Simulation summary

- gaseous Hf(CF3)(OMe)3: PBE0-D3(BJ) Hf-C distance (centre to ligand) 2.308 Å, Hf-O distance (centre to ligand) 1.898 Å, intrinsic atomic orbital charge on the central Hf 1.50 e, Bader charge on the central Hf 2.58 e
- transition state of the gas-phase reaction HfCpCl3 + HOSiH2OSiH2OH → Hf(OSiH2OSiH2OH)Cl3 + CpH, singlet path; second reactant: a molecular model of a pair of neighbouring silanols; surface modeled: silica: ωB97X-D3(BJ) (remark: another of the model's groups binds in the highest saddle, which may lie too low) Hf-C distance (breaking bond) 2.53 Å, Hf-C Mayer bond order (breaking bond) 0.76, H-O distance (breaking bond) 1.23 Å, H-O Mayer bond order (breaking bond) 0.38, Hf-O distance (forming bond) 2.09 Å, Hf-O Mayer bond order (forming bond) 0.64
- the transition state of the gas-phase reaction HfCpCl3 + Si(CH3)(OSiH3)3 → Hf(CH3)Cl3 + Si(OSiH3)3(cyclo[CHCHCHCHCH]), singlet path; second reactant: a molecular model of a methyl; surface modeled: a low-k organosilicate: ωB97X-D3(BJ) (remark: another of the model's groups binds in the highest saddle, which may lie too low) Hf-C distance (breaking bond) 2.52 Å, Hf-C Mayer bond order (breaking bond) 0.65, Si-C distance (breaking bond) 1.93 Å, Si-C Mayer bond order (breaking bond) 1.03, Hf-C distance (forming bond) 2.54 Å, Hf-C Mayer bond order (forming bond) 0.32
- transition state of the gas-phase reaction HfCpCl3 + Si(NH2)4 → Hf(NH2)Cl3 + Si(NH2)3(cyclo[CHCHCHCHCH]), singlet path, step 2 of 2; second reactant: a molecular model of an amino group; surface modeled: silicon nitride: ωB97X-D3(BJ) (remark: another of the model's groups binds in the highest saddle, which may lie too low) Hf-C distance (bond that the reaction breaks) 3.00 Å, Hf-C Mayer bond order (bond that the reaction breaks) 0.32, Si-N distance (bond that the reaction breaks) 2.79 Å, Si-N Mayer bond order (bond that the reaction breaks) 0.11, Hf-N distance (bond that the reaction forms) 2.09 Å, Hf-N Mayer bond order (bond that the reaction forms) 0.98
- gas-phase ligand-exchange reaction HfF4 + Al(CH3)3 → Hf(CH3)F3 + Al(CH3)2F: ωB97X-D3(BJ) Hf-C distance (new bond in the first product) 2.20 Å, Hf-C Mayer bond order (new bond in the first product) 1.03, Hirshfeld charge on the Hf in the first product 0.97 e, Al-F distance (new bond in the second product) 1.67 Å, Al-F Mayer bond order (new bond in the second product) 1.06, Hirshfeld charge on the Al in the second product 0.65 e
- transition state of the gas-phase reaction HfCp2Cl2 + SiH(OSiH3)3 → Hf(Si(OSiH3)3)CpCl2 + CpH, singlet path; second reactant: a molecular model of a hydride; surface modeled: silica: ωB97X-D3(BJ) Hf-C distance (breaking bond) 2.58 Å, Hf-C Mayer bond order (breaking bond) 1.13, H-Si distance (breaking bond) 2.09 Å, H-Si Mayer bond order (breaking bond) 0.12, Hf-Si distance (forming bond) 2.74 Å, Hf-Si Mayer bond order (forming bond) 0.78
- the gas-phase reaction HfCp2Cl2 + Si(OH)(NH2)3 → Hf(OSi(NH2)3)CpCl2 + CpH, second reactant: a molecular model of a silanol on nitride; surface modeled: silicon nitride: ωB97X-D3(BJ) Hf-C distance (reacting bond in the first reactant) 2.48 Å, Hf-C Mayer bond order (reacting bond in the first reactant) 1.80, Hirshfeld charge on the Hf in the first reactant 0.51 e, H-O distance (reacting bond in the second reactant) 0.96 Å, H-O Mayer bond order (reacting bond in the second reactant) 0.94
- gas-phase reaction Hf(CH3)2Cp2 + SiH(OSiH3)3 → Hf(Si(OSiH3)3)(CH3)2Cp + CpH, second reactant: a molecular model of a hydride; surface modeled: silica: ωB97X-D3(BJ) Hf-C distance (reacting bond in the first reactant) 2.50 Å, Hf-C Mayer bond order (reacting bond in the first reactant) 1.67, Hirshfeld charge on the Hf in the first reactant 0.53 e, H-Si distance (reacting bond in the second reactant) 1.47 Å, H-Si Mayer bond order (reacting bond in the second reactant) 0.97
- the transition state of the gas-phase reaction Hf(CH3)2Cp2 + SiH(OSiH3)3 → HfH(CH3)Cp2 + Si(CH3)(OSiH3)3, singlet path; second reactant: a molecular model of a hydride; surface modeled: silica: ωB97X-D3(BJ) Hf-C distance (breaking bond) 2.38 Å, Hf-C Mayer bond order (breaking bond) 0.74, Si-H distance (breaking bond) 1.48 Å, Si-H Mayer bond order (breaking bond) 0.67, Hf-H distance (forming bond) 2.02 Å, Hf-H Mayer bond order (forming bond) 0.25
- the gas-phase reaction HfCpCl3 + SiH3NHSiH3 → Hf(N(SiH3)2)Cl3 + CpH, second reactant: a molecular model of an imide bridge; surface modeled: silicon nitride: ωB97X-D3(BJ) Hf-C distance (reacting bond in the first reactant) 2.47 Å, Hf-C Mayer bond order (reacting bond in the first reactant) 1.82, Hirshfeld charge on the Hf in the first reactant 0.56 e, H-N distance (reacting bond in the second reactant) 1.01 Å, H-N Mayer bond order (reacting bond in the second reactant) 0.91
- gas-phase reaction Hf(CH3O)3Cp + cyclo[NHSiH2NHSiH2] → Hf(NHSiH2NHSiH2(cyclo[CHCHCHCHCH]))(CH3O)3, second reactant: a molecular model of a silazane ring of two Si; surface modeled: silicon nitride: ωB97X-D3(BJ) Hf-C distance (reacting bond in the first reactant) 2.51 Å, Hf-C Mayer bond order (reacting bond in the first reactant) 1.56, Hirshfeld charge on the Hf in the first reactant 0.73 e
- gaseous Hf(vinyl)(OMe)3: PBE0-D3(BJ) Hf-C distance (centre to ligand) 2.218 Å, Hf-O distance (centre to ligand) 1.909 Å, intrinsic atomic orbital charge on the central Hf 1.52 e, Bader charge on the central Hf 2.58 e
- gas-phase reaction HfCpCl3 + cyclo[OSiH2OSiH2OSiH2] → Hf(OSiH2OSiH2OSiH2(cyclo[CHCHCHCHCH]))Cl3, second reactant: a molecular model of a siloxane ring of three Si; surface modeled: silica: ωB97X-D3(BJ) (remark: the new group bends back onto the metal, which a surface may not allow) Hf-C distance (broken bond, in the product) 4.61 Å, Hf-C Mayer bond order (broken bond, in the product) 0.00, Hf-O distance (new bond in the product) 1.93 Å, Hf-O Mayer bond order (new bond in the product) 1.01, Si-C distance (new bond in the product) 1.88 Å, Si-C Mayer bond order (new bond in the product) 0.95
- the gas-phase ligand exchange HfCl4 + Al(C2H5)3 → Hf(C2H5)Cl3 + Al(C2H5)2Cl: ωB97X-D3(BJ) Hf-C distance (new bond in the first product) 2.17 Å, Hf-C Mayer bond order (new bond in the first product) 1.07, Hirshfeld charge on the Hf in the first product 0.67 e, Al-Cl distance (new bond in the second product) 2.11 Å, Al-Cl Mayer bond order (new bond in the second product) 1.14, Hirshfeld charge on the Al in the second product 0.56 e
- gas-phase reaction Hf(CH3)2Cp2 + cyclo[NHSiH2NHSiH2] → Hf(cyclo[NSiH2NHSiH2])(CH3)2Cp + CpH, second reactant: a molecular model of a silazane ring of two Si; surface modeled: silicon nitride: ωB97X-D3(BJ) Hf-C distance (reacting bond in the first reactant) 2.50 Å, Hf-C Mayer bond order (reacting bond in the first reactant) 1.67, Hirshfeld charge on the Hf in the first reactant 0.53 e
- transition state of the gas-phase reaction HfCpCl3 + Si(NH2)(OSiH3)3 → Hf(NHSi(OSiH3)3)Cl3 + CpH, singlet path; second reactant: a molecular model of an amino group on oxide; surface modeled: silicon oxynitride: ωB97X-D3(BJ) (remark: another of the model's groups binds in the highest saddle, which may lie too low) Hf-C distance (breaking bond) 2.57 Å, Hf-C Mayer bond order (breaking bond) 0.70, H-N distance (breaking bond) 1.42 Å, H-N Mayer bond order (breaking bond) 0.30, Hf-N distance (forming bond) 2.19 Å, Hf-N Mayer bond order (forming bond) 0.72
- gas-phase reaction Hf(CH3O)(MeCp)2(CH3) + Si(NH2)4 → Hf(CH3O)(MeCp)2(NH2) + Si(CH3)(NH2)3, second reactant: a molecular model of an amino group; surface modeled: silicon nitride: ωB97X-D3(BJ) Hf-C distance (reacting bond in the first reactant) 2.27 Å, Hf-C Mayer bond order (reacting bond in the first reactant) 1.07, Hirshfeld charge on the Hf in the first reactant 0.56 e, Si-N distance (reacting bond in the second reactant) 1.72 Å, Si-N Mayer bond order (reacting bond in the second reactant) 1.18, Hirshfeld charge on the Si in the second reactant 0.46 e
- gas-phase reaction Hf(CH3)2Cp2 + cyclo[NHSiH2NHSiH2] → Hf(NHSiH2NHSiH2CH3)(CH3)Cp2, second reactant: a molecular model of a silazane ring of two Si; surface modeled: silicon nitride: ωB97X-D3(BJ) Hf-C distance (reacting bond in the first reactant) 2.25 Å, Hf-C Mayer bond order (reacting bond in the first reactant) 1.07, Hirshfeld charge on the Hf in the first reactant 0.53 e
- transition state of the gas-phase reaction Hf(CH3)2Cp2 + SiH(OSiH3)3 → HfH(CH3)2Cp + Si(OSiH3)3(cyclo[CHCHCHCHCH]), singlet path; second reactant: a molecular model of a hydride; surface modeled: silica: ωB97X-D3(BJ) (remark: another of the model's groups binds in the highest saddle, which may lie too low) Hf-C distance (breaking bond) 2.51 Å, Hf-C Mayer bond order (breaking bond) 0.71, Si-H distance (breaking bond) 1.50 Å, Si-H Mayer bond order (breaking bond) 0.74, Hf-H distance (forming bond) 2.26 Å, Hf-H Mayer bond order (forming bond) 0.21
- transition state of the gas-phase reaction Hf(MeCp)2(CH3)2 + Si(OH)(NH2)3 → Hf(OSi(NH2)3)(MeCp)(CH3)2 + MeCpH, singlet path; second reactant: a molecular model of a silanol on nitride; surface modeled: silicon nitride; MeCpH: 1-methylcyclopentadiene: ωB97X-D3(BJ) Hf-C distance (breaking bond) 2.66 Å, Hf-C Mayer bond order (breaking bond) 0.64, H-O distance (breaking bond) 1.24 Å, H-O Mayer bond order (breaking bond) 0.36, Hf-O distance (forming bond) 2.12 Å, Hf-O Mayer bond order (forming bond) 0.56
- the gas-phase reaction Hf(CH3O)(MeCp)2(CH3) + cyclo[OSiH2OSiH2] → Hf(OSiH2OSiH2CH3)(CH3O)(MeCp)2, second reactant: a molecular model of a siloxane ring of two Si; surface modeled: silica: ωB97X-D3(BJ) Hf-C distance (reacting bond in the first reactant) 2.27 Å, Hf-C Mayer bond order (reacting bond in the first reactant) 1.07, Hirshfeld charge on the Hf in the first reactant 0.56 e, Si-O distance (reacting bond in the second reactant) 1.68 Å, Si-O Mayer bond order (reacting bond in the second reactant) 1.06, Hirshfeld charge on the Si at the reaction site in the second reactant 0.5 e
- the gas-phase reaction Hf(CH3)2Cp2 + Si(O)(OSiH3)2 → Hf(OSi(CH3)(OSiH3)2)(CH3)Cp2, second reactant: a molecular model of a silanone, which is an Si=O; surface modeled: silica: ωB97X-D3(BJ) Hf-C distance (broken bond, in the product) 4.41 Å, Hf-C Mayer bond order (broken bond, in the product) 0.00, Hf-O distance (new bond in the product) 1.98 Å, Hf-O Mayer bond order (new bond in the product) 0.90, Si-C distance (new bond in the product) 1.85 Å, Si-C Mayer bond order (new bond in the product) 1.22
- gas-phase reaction Hf(CH3)2Cp2 + Si(NH2)4 → Hf(NHSi(NH2)3)(CH3)2Cp + CpH, second reactant: a molecular model of an amino group; surface modeled: silicon nitride: ωB97X-D3(BJ) Hf-C distance (reacting bond in the first reactant) 2.50 Å, Hf-C Mayer bond order (reacting bond in the first reactant) 1.67, Hirshfeld charge on the Hf in the first reactant 0.53 e, H-N distance (reacting bond in the second reactant) 1.01 Å, H-N Mayer bond order (reacting bond in the second reactant) 0.95
- reactant complex of the gas-phase reaction Hf(CH3)2Cp2 + Si(OH)(OSiH3)3 → Hf(OSi(OSiH3)3)(CH3)Cp2 + CH4, singlet; second reactant: a molecular model of a lone silanol; surface modeled: silica: ωB97X-D3(BJ) Hf-C distance (bond that the reaction breaks) 2.28 Å, Hf-C Mayer bond order (bond that the reaction breaks) 0.99, H-O distance (bond that the reaction breaks) 0.97 Å, H-O Mayer bond order (bond that the reaction breaks) 0.86, Hf-O distance (bond that the reaction forms) 4.02 Å, Hf-O Mayer bond order (bond that the reaction forms) 0.02
- transition state of the gas-phase reaction HfCp2Cl2 + cyclo[NHSiH2NHSiH2] → Hf(NHSiH2NHSiH2(cyclo[CHCHCHCHCH]))CpCl2, singlet path; second reactant: a molecular model of a silazane ring of two Si; surface modeled: silicon nitride: ωB97X-D3(BJ) Hf-C distance (breaking bond) 2.76 Å, Hf-C Mayer bond order (breaking bond) 0.47, Si-N distance (breaking bond) 2.04 Å, Si-N Mayer bond order (breaking bond) 0.56, Hf-N distance (forming bond) 2.15 Å, Hf-N Mayer bond order (forming bond) 0.71
- gaseous HfMe, name: methylhafnium: ωB97X-D3(BJ) Hf-C distance 2.167 Å
- transition state of the gas-phase reaction Hf(CH3)2Cp2 + SiH(OSiH3)3 → Hf(Si(OSiH3)3)(CH3)2Cp + CpH, singlet path; second reactant: a molecular model of a hydride; surface modeled: silica: ωB97X-D3(BJ) Hf-C distance (breaking bond) 2.53 Å, Hf-C Mayer bond order (breaking bond) 1.34, H-Si distance (breaking bond) 2.39 Å, H-Si Mayer bond order (breaking bond) 0.09, Hf-Si distance (forming bond) 2.71 Å, Hf-Si Mayer bond order (forming bond) 0.82
- reactant complex of the gas-phase reaction Hf(CH3O)(MeCp)2(CH3) + SiH3NHSiH3 → Hf(N(SiH3)2)(CH3O)(MeCp)(CH3) + MeCpH, singlet; second reactant: a molecular model of an imide bridge; surface modeled: silicon nitride; MeCpH: 1-methylcyclopentadiene: ωB97X-D3(BJ) Hf-C distance (bond that the reaction breaks) 2.50 Å, Hf-C Mayer bond order (bond that the reaction breaks) 1.66, H-N distance (bond that the reaction breaks) 1.02 Å, H-N Mayer bond order (bond that the reaction breaks) 0.82, Hf-N distance (bond that the reaction forms) 4.11 Å, Hf-N Mayer bond order (bond that the reaction forms) 0.04
- gas-phase reaction HfCpCl3 + Si(OCH3)(OSiH3)3 → Hf(CH3O)Cl3 + Si(OSiH3)3(cyclo[CHCHCHCHCH]), second reactant: a molecular model of a methoxy group; surface modeled: silica: ωB97X-D3(BJ) Hf-C distance (reacting bond in the first reactant) 2.47 Å, Hf-C Mayer bond order (reacting bond in the first reactant) 1.82, Hirshfeld charge on the Hf in the first reactant 0.56 e, Si-O distance (reacting bond in the second reactant) 1.62 Å, Si-O Mayer bond order (reacting bond in the second reactant) 1.24, Hirshfeld charge on the Si at the reaction site in the second reactant 0.6 e
- gaseous Hf(CF3)Cl3⁻, doublet, anion of: trichloro(trifluoromethyl)hafnium: ωB97X-D3(BJ) Hf-C distance 2.341 Å, Hf-Cl distance (center to ligand) 2.406 Å, smallest C-Hf-Cl angle 92 degrees, largest C-Hf-Cl angle 134 degrees, smallest Cl-Hf-Cl angle 104 degrees, largest Cl-Hf-Cl angle 138 degrees
- transition state of the gas-phase reaction Hf(CH3)2Cp2 + SiH3OH → Hf(OSiH3)(CH3)2Cp + CpH, singlet path; second reactant: a molecular model of a lone silanol, in its smallest model; surface modeled: silica: ωB97X-D3(BJ) Hf-C distance (breaking bond) 2.63 Å, Hf-C Mayer bond order (breaking bond) 0.68, H-O distance (breaking bond) 1.25 Å, H-O Mayer bond order (breaking bond) 0.35, Hf-O distance (forming bond) 2.12 Å, Hf-O Mayer bond order (forming bond) 0.54
- the gas-phase reaction Hf(N(CH3)2)3Cp + C6H5OH → Hf(OC6H5)(N(CH3)2)3 + CpH, second reactant: a molecular model of a phenolic hydroxyl; surface modeled: an oxidised carbon mask, or a resist: ωB97X-D3(BJ) Hf-C distance (reacting bond in the first reactant) 2.51 Å, Hf-C Mayer bond order (reacting bond in the first reactant) 1.60, Hirshfeld charge on the Hf in the first reactant 0.63 e, H-O distance (reacting bond in the second reactant) 0.96 Å, H-O Mayer bond order (reacting bond in the second reactant) 0.96